The band of the Si-Cl stretch of Cl bonded to Si (one mode per cell) at the reacting site before the step SiCl2(g) + Cl* → SiCl3* (at a surface Si atom) on Cl-covered Si(001)-2×1 (2.4 nm² cell) was studied in DFT (PBEsol) (remark: not checked against measurements), where its infrared intensity (per cell, field normal to the surface) equals 11 km/mol.
The band of the bend of OH bonded to Si (mixed with the Si-O stretch of OH bonded to Si; the higher in wavenumber of 2 such; one mode per cell) at the reacting site before the step O-H* + O-HfCl3* → (O)2HfCl2* + HCl (earlier: HfCl4 binds at O-H and loses Cl as HCl) on amorphous SiO₂ slab bearing 4.1 OH per square nanometer of surface (cell covering 1.5 square nanometres) was studied in DFT (PBEsol) (remark: not checked against measurements; one small patch, and a learned potential made the glass; rough, from few k-points), where its infrared intensity (per cell, summed over both in-plane directions) equals 180 km/mol.